formula, space group, case, method, remark, log10 of the vacancy-to-host-atom ratio at which half of the fluorine is trapped at 100 °C, log10 of the vacancy-to-host-atom ratio at which half of the fluorine is trapped at 400 °C, log10 of the vacancy-to-host-atom ratio at which half of the fluorine is trapped at 800 °C
tetragonal TiTaN2, I4_1/amd, one F atom captured by the Ti monovacancy, r²SCAN, "not checked against measurements; the real crystal is probably full of vacancies, unlike this ideal one", -20.9, -11.8, -7.6
hexagonal ZrB2, P6/mmm, one F atom captured by the B monovacancy, r²SCAN, not checked against measurements, -45.9, -25.7, -16.3